First-principles data

Calculations on Cu₂ZnSnSeTe₃ (Cm) ((001) biaxial strain, ε = +2%) with HSE yield a volume of 28.0 Å³ per atom. Calculations on K2ZnGeCl6 (R3) with HSE yield a volume of 34.2 Å³ per atom.